Calculated properties

- AlGa4Au3Ca2 [C222, #21], tin substituting for gallium (Sn_Ga) (site 2 of 3), 1 in 12: PET-OMAD-S (machine-learned potential) substitution energy E_sub 0.2 eV
- Pt2NbW [C2/m, #12]: PET-OMat-S (machine-learned potential) V/N 16 Å³/atom
- AgIrBa2C [P4/mmm, #123]: r²SCAN+rVV10 DOS within ~0.4 eV of E_F 0.428 states/eV per atom
- SnZnIrSr [R3m, #160]: DFT (r2SCAN) V/N 24 Å³/atom
- V4Pd [Fmmm], (010) surface, 6.4 Å film: r²SCAN+D3(BJ)-ATM theoretical band gap E_g 0.0 eV
- PtTbP [P-6m2, #187], (11-20) face, 4.1 Å film: DFT (PBEsol) average nearest-neighbour interatomic distance 2.513 angstrom, film thickness t from the outermost nuclear positions 2.218 angstrom, shortest interatomic distance 2.363 angstrom
- Heusler InAu2Ho, (110) face, 9.8 Å film: DFT (PBEsol) surface energy γ 1.0 J m-2
- CaZn2GaAl, (100) film, about 10 Å thick ({100} on the underlying tetragonal axes), with In for the outermost Al: DFT (PBEsol) (remark: doubtful) DOS within ~0.2 eV of E_F 0.397 states/eV per atom
- CuRb2Cs3Sb2 [R-3m, #166], (11-20) face, 12.5 Å film: hybrid DFT (HSE06) theoretical minimum vertical band gap 0.790 eV
- GaY2Te [Cmcm, #63], (001) face, 8.2 Å film: r²SCAN+SOC DOS within ~0.2 eV of E_F 0.770 states/eV per atom
- In4Ga3Sb7 [Imm2]: HISS theoretical largest spacing between adjacent energy levels near the Fermi level 0.763 eV, theoretical HOMO-LUMO gap 0.763 eV
- Cu2BaSi [R-3m, #166], neutral antisite silicon on the copper sublattice (Si_Cu), 32-atom cell: DFT (PBEsol) DOS within ~0.4 eV of E_F 0.426 states/eV per atom
- Cu2AgI4 [I-4, #82], neutral silver vacancy defect (Vac_Ag), 35-atom cell, from the pure elements: vdW-DF2 (remark: doubtful: it includes the strain energy of another functional's geometry) defect formation enthalpy ΔH_f 0.4 eV
- HfSi2C3 [Imm2, #44]: DFT (LDA) effective mass of electrons 0.32 m0
- InSc4N3 [P63/mmc, #194], vanadium substituting for scandium (3-fold site), 1 in 24: DFT (r2SCAN) a 3.214 angstrom, c-axis lattice parameter 25.03 angstrom, average nearest-neighbor distance at the 3-coordinate dopant site 2.041 angstrom, ΔV/V (per-atom volumes) -1.299 %
- Ni7Mo6 [R-3m, #166], (10-11) face, 8.0 Å film: DFT (r2SCAN) theoretical band gap E_g 0.0 eV
- MgRuIn2 [Cmcm]: SG4 theoretical band gap E_g 0.0 eV
- CuCaO2 [Cmcm, #63], (001) face, 5.7 Å film: PBEsol+DMFT largest long-lived d-shell local moment in the paramagnetic state 0.860 Bohr magnetons, largest instantaneous d-shell magnetic moment 0.951 Bohr magnetons
- Al6Cu3Sr2 [P-62m, #189], (10-10) face, 6.7 Å film: v2-sregTM (remark: doubtful) DOS within ~0.2 eV of E_F 0.385 states/eV per atom
- Ag2K3F7 [Ccce, #68], copper substituting for silver (Cu_Ag), 1 in 4: SevenNet-0 (machine-learned potential) substitution energy E_sub -1.5 eV
- Zn3Cd3Se2Te4 [P3m1, #156], mercury substituting for cadmium (Hg_Cd) (site 1 of 3), 1 in 12: MACE-MPA-0 (machine-learned potential) substitution energy E_sub 0.7 eV
- Cd4ZnTe5 [I-4], (100) surface, 20.2 Å film: GAM IP 5.0 eV
- As2O3, sheet: WC CBM depth below vacuum 2.1 eV
- GaAg2Ba4 [R-3m, #166], neutral barium vacancy defect (Vac_Ba) (13-fold site), 28-atom cell, from the pure elements: r²SCAN+SOC (remark: doubtful: it includes the strain energy of another functional's geometry) defect formation enthalpy ΔH_f 1.8 eV